Within PBE-D4, [Rh₂(adc)₂(dabco)] (adc = acetylenedicarboxylate) is found to have a magnitude of the CF₄ adsorption energy of 20.3 kJ mol⁻¹, a magnitude of the NF₃ adsorption energy of 16.0 kJ mol⁻¹, a magnitude of the CHF₃ adsorption energy of 28.4 kJ mol⁻¹ and a limiting pore aperture of 5.7 angstrom.